We ran transition-state theory with Eckart tunneling on ωB97M-V//ωB97X-D3(BJ) on the metathesis reaction AlH(CH₃)₂ + BBr₃ → AlH(CH₃)Br + BBr₂CH₃ in the gas phase (remark: not checked against measurements; overstated, as the saddle lies below the reactants) and found that its log10 of the rate constant in cm³ molecule⁻¹ s⁻¹ (100 °C, high-pressure limit) is -16.2, its log10 of the rate constant in cm³ molecule⁻¹ s⁻¹ (200 °C, high-pressure limit) is -15.9, its log10 of the rate constant in cm³ molecule⁻¹ s⁻¹ (300 °C, high-pressure limit) is -15.7 and its log10 of the rate constant in cm³ molecule⁻¹ s⁻¹ (400 °C, high-pressure limit) is -15.5. When SiHI2 adsorbed on Si-terminated IrSi(011) (axes b < a < c) precovered with 2.5 CH2CHCH2 per nm² (in-plane cell area 1.57 nm²) is calculated with r²SCAN+rVV10//rev-vdW-DF2 (remark: the same calculation in rev-vdW-DF2 missed its lab check on clean surfaces; the layer rearranges into a higher form than its reference, and a lower one may exist), the formation energy (against HI(g), SiH4(g) and H2(g)) is -3.09 eV. We ran RPBE//r²SCAN+rVV10 on the reaction O-GaEt2* + H2O → O-GaEt(OH)* + C2H6 (co-reactant's ligand exchange; following O-H* + GaEt3 → O-GaEt2* + C2H6; the grafted Ga is bonded to one O and one OH of the surface) on hydroxylated wurtzite ZnO(0001) with 5.6 bridging OH/nm² (A = 1.08 nm² per surface cell) (remark: r2SCAN+rVV10 missed its lab check on barriers; a higher saddle may lie on the way; the barrier may be largely the molecule's release from another site; the polar slab has an unscreened field; the saddle covers only a later part of the step; the saddle covers only part of the step) and found that its reverse barrier (from the adsorbed products) is 1.66 eV. When the point defect Be_Zr in monoclinic ZrO₂ (total spin moment of 0 μB in the 0 charge state and 1 μB in the -1 charge state, with a metastable structure in the -1 charge state) is calculated with HSE06 hybrid DFT (remark: it has rearranged away from the named sites; the same atoms are lower as another defect; one charge is never the lowest (negative U); one vibration describes it poorly; the host also self-traps holes; such barriers missed their lab check, and real ones can be far lower), the classical capture barrier from the configuration-coordinate curves (hole capture at charge -1) is 0.67 eV. We ran HSE06 ΔSCF on r²SCAN+rVV10 geometries on a Hf atom (bonded to 4 N, and to O of the surface) of intact adsorbed Hf(NEt2)4 on hydroxyl-covered monoclinic HfO₂(-111) with OH densities of 2.3 nm⁻² (terminal) and 2.3 nm⁻² (bridging) (adsorbed at a surface density of 0.57 × 10¹⁴ per cm²) (remark: not checked against measurements; at best metastable, as a reacted form is lower; less sure for a transition metal in a compound) and found that its core-level Hf 4f7/2 binding-energy shift (relative to Hf bonded to 4 N in gaseous Hf(NEt2)4) is -0.18 eV. When the P63mc phase of ZnO incorporating 1.2×10²¹ V atoms per cm³ in place of 2.78% of its Zn atoms (periodic dopants in charge state q = 0, undoped lattice parameters from r2SCAN, w/o SOC) is calculated with TASK on r²SCAN geometries (remark: not checked against measurements), the magnetic moment per dopant is 2.09 μB, the magnetic moment on V is 1.99 μB and the magnetic moment on V's neighbors is -0.11 μB. When the intermediate in the aqueous cleavage of the Si-H bond of Si(OSiH3)2(SiH3)-H (a cluster model of silicon's native oxide) by NH2O⁻ (3 further explicit waters, etchant at 1 mol/L, associative path; at this point: adduct) is calculated with B3LYP-D4/C-PCM, the Si-H distance (bond to the leaving group) is 1.499 Å. We ran LAK on r²SCAN geometries on an O atom (bonded to 2 In, 1 Ga and 1 Zn; 3.09 Å from the defect) at interstitial H (charge -1; as a hydroxyl; nearest metals Zn at 2.6 Å, In at 2.9 Å, In at 2.9 Å, Ga at 3.0 Å and In at 3.1 Å) in amorphous indium gallium zinc oxide with an atomic ratio of In:Ga:Zn = 3:1:1 (remark: such values missed their lab check; a learned potential made the glass; it may ionize in a larger cell; metals trap two of the electrons, and in HSE06 such forms are almost never as stable as charge +1) and found that its quadrupole coupling C_Q of ¹⁷O is 2.79 MHz. When oxygen vacancy near the a-Y₂O₃/a-SiO₂ interface (4-coordinated site (all Y) in amorphous Y₂O₃, 1.3 Å away from interface 1) is calculated with r2SCAN meta-GGA (remark: one site in one model; not converged with the cell's size; a lower structure may be missing; the same calculation in HSE06 missed its lab check), the transition level above valence band of amorphous Y2O3 (+2/+1) is 3.00 eV. When the etch step (*Ge)3GeBr + NH3(g) → (*Ge)3Ge(NH2) + HBr(g) (NH3 replacing Br) on Ge(111) with one Br on each top Ge atom (surface area of 1.25 nm² per cell) is calculated with r²SCAN+rVV10 (remark: other bonds change too), the length of the new Ge-N bond in the product is 1.83 Å. We ran r²SCAN-D4/SMD//B3LYP-D4 on the O-O-bond-conserving cleavage of the Si-N bond of SiH(OH)₂-NHSiH₃ by anionic HO₂⁻ in water (cluster model of silicon nitride) (3 added explicit waters, c(etchant) = 1 mol/L, along the associative path) (remark: this method missed its lab check; the change with temperature is unreliable; ωB97M-V's Si-N barriers are far below those from measured etch rates) and found that its log10 of the Eyring rate per bond in s⁻¹ (80 °C, 1 mol/L of etchant) is 7.6. We ran PBEsol ΔSCF on r²SCAN+rVV10 geometries on an I atom (bonded to Hf; accepting an H bond from N; one of 4 alike) of intact adsorbed HfI4 on (111)-oriented TiN with one NH on every N site of the next growth layer (adsorbed at a surface density of 1.08 × 10¹⁴ per cm²) (remark: not checked against measurements; an idealized termination) and found that its core-level I 3d5/2 binding-energy shift (relative to I bonded to Hf in gaseous HfI4, after adding the adsorbate-free surface's work function) is -5.10 eV.